Zn$_{4}$NbTi (#216) was studied in r²SCAN, where its unit-cell edge length a equals 7.073 Å, its theoretical density equals 7.553 g/cm3 and its average nearest-neighbor distance equals 2.644 Å. NiK$_{2}$H$_{4}$ (#139) (+1.5% shear, axes [001] and [100]) was studied in HSE06, where its theoretical band gap equals 3.15 eV. PuRh2 (Fd-3m) was studied in HSEsol, where its net magnetic moment μ equals 1.63 μ_B/atom. AlRuBi$_{2}$O$_{6}$ (#166) was studied in rSCAN, where its D(E) averaged from about 0.2 eV below to about 0.2 eV above E$_{F}$ equals 0.289 states/eV per atom, its degree of spin polarisation around E$_{F}$ equals -99.99 % and its highest spin moment of any atom equals 0.786 μB.